DFT results

r²SCAN on HSE06 geometries run on α-quartz SiO2, S substitutional on O next to a Hf substitutional on Si (S_O–Hf_Si), charge -1, spin 1/2, about C1 symmetry, nucleus: S with 1 Si at 2.06 Å and 1 Hf at 2.42 Å, part of the defect, 2.42 Å from the atom with the most spin (remark: this charge is never the stable one; the isotropic part lacks core polarization) finished: isotropic component of the sulfur-33 hyperfine interaction = 17.7 MHz, anisotropic ³³S hyperfine parameter b (A∥ = a + 2b) = 12.6 MHz
LAK on r²SCAN geometries run on amorphous gallium-zinc oxide (1:5 Ga:Zn), O atom (of a hydroxyl; neighbours Zn at 2.01 Å (which has 4 O), Zn at 2.05 Å (4 O), Zn at 2.16 Å (4 O); H at 1.002 Å; 1.0 Å from the defect) at interstitial H (charge +1; as a hydroxyl; nearest metals Zn at 2.3 Å, Zn at 2.3 Å, Zn at 2.4 Å, Zn at 2.6 Å and Zn at 2.9 Å) (remark: such values missed their lab check; a learned potential made the glass) finished: ¹⁷O quadrupole coupling constant (C_Q) = -4.31 MHz, electric field gradient asymmetry parameter = 0.34
r²SCAN + harmonic transition-state theory run on a Ge dangling bond (backed by two Ge and one Si) near the interface of SiO2 on relaxed Si0.25Ge0.75(001), 0.5 Å into the Si0.25Ge0.75 from interface 2, total charge 0, reaction: Ge• + HF → Ge-F + H (remark: one path at one site in one model; a route with other bond changes is lower; only H's modes are counted; no tunnelling; not checked against measurements) finished: forward-rate isotope ratio, H over D, at T = 125 °C = 8.0, forward-rate isotope ratio, H over D, at T = 400 °C = 3.3, KIE (kH/kD) of the reverse reaction at 125 °C = 1.4, KIE (kH/kD) of the reverse reaction at 400 °C = 1.4
PBEsol on r²SCAN geometries run on TiSi (space group #62), Os interstitial migration, lattice constants b < c < a (remark: not checked against measurements) finished: diffusion barrier along [010] = 1.33 eV, migration barrier in all three dimensions = 1.64 eV, transition-state solution energy of Os, highest saddle, vs. elemental bulk Os = 5.67 eV